formula & symmetry & functional & width of hyperbolic range [eV] & mean interband ε2 from 800 to 2500 nm \\
\hline
VCoRh2 & P4/mmm & r²SCAN & 0.00 & 51 \\
SrIrCuGa & R3m & r²SCAN & 0.00 & 22 \\
CaIrSb2 & P4/nmm & r²SCAN & 0.07 & 32 \\
Sc5P4S & I4/m & r²SCAN & 0.00 & 2.9 \\
AgGa2Sn2 & P4/mbm & r²SCAN & 0.00 & 84 \\
Mg4ZnSn3 & P4/mmm & r²SCAN & 0.00 & 36 \\
Sr2Rh4PtB4 & Fmmm & r²SCAN & 0.00 & 26 \\
ScCuZn4 & Pmma & r²SCAN & 0.00 & 33 \\
Ca2Ag9Sn & R-3m & r²SCAN & 0.00 & 47 \\
Sr2Pd3ZnAl4 & P-4m2 & r²SCAN & 0.00 & 41 \\
BaRh2Al5 & Immm & r²SCAN & 0.00 & 33 \\
Ca2HfTaN4 & P2/m & r²SCAN & 0.00 & 1.2 \\
V2IrC & P6_3/mmc & r²SCAN & 0.00 & 48 \\
Sc2RuSn & P4/mmm & r²SCAN & 0.00 & 31 \\
Mg3Ag7In2 & I4/mmm & r²SCAN & 0.00 & 17 \\
Y6P2NS3 & C2/m & r²SCAN & 0.00 & 14 \\